{"formula": "beta-ZrF4 (100)", "case": "reaction Zr* + 4 F* + 2 Si(CH3)3(OCH3)(g) → Zr vacancy + ZrF2(OCH3)2(g) + 2 SiF(CH3)3(g) at a top Zr atom (originally bonded to 6 F), surface unit cell of 1.54 nm²", "xc": "r2SCAN+rVV10", "remark": "this method missed its lab check on which materials etch", "overall reaction energy per atom removed [eV]": 3.19}
{"formula": "α-AlF3(01-12) at its fivefold site", "case": "reaction Al* + 3 F* + 3 Ga(NMe2)3(g) → Al vacancy + Al(NMe2)3(g) + 3 GaF(NMe2)2(g) at a top Al atom (originally bonded to 5 F), 1.92 nm² cell", "xc": "HSE06-D3(BJ)//r2SCAN+rVV10", "remark": "r2SCAN+rVV10 missed its lab check on which materials etch", "overall reaction energy per atom removed [eV]": 6.16}
{"formula": "amorphous form of AlOF", "case": "reaction Al* + 3 F* + 2 HI(g) → Al vacancy + AlFI2(g) + 2 HF(g) at a top Al atom (originally bonded to 4 F and 2 O), surface: rebuilt, cell area: 1.39 nm²", "xc": "ωB97M-V//r2SCAN+rVV10", "remark": "r2SCAN+rVV10 missed its lab check on which materials etch; one site of one small amorphous model", "overall reaction energy per atom removed [eV]": 6.05}
{"formula": "(0001) facet of LaF3", "case": "reaction La* + 3 F* + 2 H(Me2amd)(g) → La vacancy + LaF(Me2amd)2(g) + 2 HF(g) (Me2amd = N,N'-dimethylacetamidinate) at a top La atom (originally bonded to 9 F), surface unit cell of 1.33 nm²", "xc": "RPBE//r2SCAN+rVV10", "remark": "r2SCAN+rVV10 missed its lab check on which materials etch", "overall reaction energy per atom removed [eV]": 4.41}
{"formula": "NiCl2(10-14)", "case": "reaction Ni* + 2 Cl* + 2 pyridine(g) → Ni vacancy + NiCl2(py)2(g) (py = pyridine) at a top Ni atom (originally bonded to 5 Cl), 1.44 nm² cell", "xc": "RPBE//r2SCAN+rVV10", "remark": "not checked against measurements; a structure isn't fully relaxed; another spin state is close in energy; its electronic state is in doubt", "overall reaction energy per atom removed [eV]": -0.08}
{"formula": "CuO(111) at zero adsorbate coverage", "case": "reaction Cu* + 2 HCOOH(g) → Cu vacancy holding 2 H + Cu(HCOO)2(g) at a top Cu atom (originally bonded to 3 O), surface unit cell of 1.39 nm²", "xc": "rev-vdW-DF2//r2SCAN+rVV10", "remark": "r2SCAN+rVV10 missed its lab check on which materials etch; another spin state is close in energy; its electronic state is in doubt; r2SCAN+rVV10 distorts this crystal's cell", "overall reaction energy per atom removed [eV]": 0.16}
{"formula": "bulk ZrF4 crystal", "sg": "C2/c", "case": "etch reaction ZrF4(s) + NH3(g) → ZrF4(NH3)(g)", "xc": "rev-vdW-DF2//r2SCAN+rVV10", "remark": "only r2SCAN+rVV10 has a lab check's verdict", "overall reaction energy per atom removed [eV]": 0.96}
{"formula": "(10-14) facet of CoCl2", "case": "reaction Co* + 2 Cl* + 2 H(Me2amd)(g) → Co vacancy + Co(Me2amd)2(g) + 2 HCl(g) (Me2amd = N,N'-dimethylacetamidinate) at a top Co atom (originally bonded to 5 Cl), surface unit cell of 1.49 nm²", "xc": "r2SCAN+rVV10", "remark": "this method missed its lab check on which materials etch; another spin state is close in energy", "overall reaction energy per atom removed [eV]": 3.46}
{"formula": "a-HfO2 surface, F surface density 6.7 nm⁻²", "case": "reaction Hf* + 4 F* + 4 Ga(NMe2)3(g) → Hf vacancy + Hf(NMe2)4(g) + 4 GaF(NMe2)2(g) at a top Hf atom (originally bonded to 5 F and 1 O), surface unit cell of 1.19 nm²", "xc": "r2SCAN+rVV10", "remark": "this method missed its lab check on which materials etch; one patch of a glass that a learned potential made; the surface is metastable, as it has a lower form", "overall reaction energy per atom removed [eV]": 6.15}
{"formula": "MgF2(110)", "case": "reaction Mg* + 2 F* + CO(g) → Mg vacancy + MgF2(CO)(g) at a top Mg atom (originally bonded to 5 F), 1.58 nm² cell", "xc": "rev-vdW-DF2//r2SCAN+rVV10", "remark": "not checked against measurements", "overall reaction energy per atom removed [eV]": 5.00}
{"formula": "bulk LaCl3 crystal", "sg": "P63/m", "case": "etch reaction LaCl3(s) + HI(g) → LaCl2I(g) + HCl(g)", "xc": "RPBE//r2SCAN+rVV10", "remark": "only r2SCAN+rVV10 has a lab check's verdict", "overall reaction energy per atom removed [eV]": 1.54}
{"formula": "bulk ZnCl2 crystal", "sg": "Pna21", "case": "etch reaction ZnCl2(s) + THF(g) → ZnCl2(THF)(g)", "xc": "ωB97M-V//r2SCAN+rVV10", "remark": "only r2SCAN+rVV10 has a lab check's verdict", "overall reaction energy per atom removed [eV]": 0.73}